Calculated properties

Q: What does PET-OMat-S (machine-learned potential) give for MoSnPt2S8 (C2/m)?
A: The Voigt–Reuss–Hill shear modulus is 23.15 GPa, the Hill Young's modulus EH is 58.69 GPa, the Hill-averaged Poisson ratio is 0.268, the polycrystalline longitudinal sound velocity is 3.677 km s⁻¹, the speed of sound (shear waves, polycrystal) is 2.071 km s⁻¹ and the elastic Debye temperature θD is 244.5 K.

Q: What does LDA give for Pb3Ge (#12)?
A: The average volume per atom is 26.2 A^3/atom.

Q: What does HSE06@PBE give for Ba2ZrPbO6 (#87) (under biaxial strain of +1.6% in the (001) plane)?
A: The calculated energy gap is 3.73 eV.

Q: What does PET-OMAD-S (machine-learned potential) give for ordered Sn0.1Ge0.9 (#8) (remark: without LO-TO splitting)?
A: The ω_max(Γ) is 276 cm-1.

Q: What does PBE give for Fe4Co3Ni (#229)?
A: The K0 is 190 GPa.

Q: What does LDA give for MnVN2Br2 (#187) (under biaxial strain of -0.75% in the (0001) plane)?
A: The total magnetic moment per atom is 0.86 μB/atom.

Q: What does MACE-MPA-0 (machine-learned potential) give for ordered LiTa0.5Nb0.5O3 (#146) (60% unlike-species pairs, R3 ordering)?
A: The average volume per atom is 12.2 A^3/atom.

Task: estimate the r²SCAN result for W2RuAl5 (P4/mmm) (+3.38% shear strain between [100] and [001]).
Answer: calculated energy gap 0.00 eV

Task: estimate the PBEsol result for Hf3CN2 (C2/m) (-1% biaxial strain in the (001) plane).
Answer: average volume per atom 11.4 A^3/atom

Task: estimate the vdW-DF-cx result for Nb.
Answer: mean density of states in a window of roughly ±0.2 eV centred on EF 1.507 states/eV per atom and mean Fermi speed 5.612 10⁵ m/s

Task: estimate the LAK result for TiVN2 (Pmm2) (+1% biaxial strain in the (010) plane).
Answer: average volume per atom 9.6 A^3/atom

Q: What does r²SCAN give for PtCoSi (#216)?
A: The K0 is 221 GPa.

Task: estimate the HSE06@PBE result for AlBN2 (#156).
Answer: calculated direct band gap 6.531 eV

Task: estimate the PBE+D3(BJ) result for Mo2S2SeTe (P3m1) (-1.5% biaxial strain in the (0001) plane).
Answer: out-of-plane strain normal to (0001) 0.583 %

Q: What does MACE-MPA-0 (machine-learned potential) give for B11 TiAg (#129) (under biaxial strain of +0.8% in the (110) plane)?
A: The strain energy Es is 0.557 meV/atom and the mean in-plane stress (negative in compression) is 0.610 GPa.

Q: What does HSE06 give for ScSbSe2Te (#160)?
A: The calculated energy gap is 1.40 eV.